DFT results

At the r2SCAN level, cubic Li2AuAs (space group F-43m) shows a B_0 of 69 GPa.
At the r2SCAN level, tetragonal La3Ru2N6 (space group I4/mmm) shows a B_0 of 193 GPa.
According to PBE, rhombohedral Ti3Ni7Al5 (space group R3m) has a B_0 of 148 GPa.
According to r2SCAN, monoclinic BeB2O4 (space group Cc) (spin-paired calculation) has a B_0 of 244 GPa.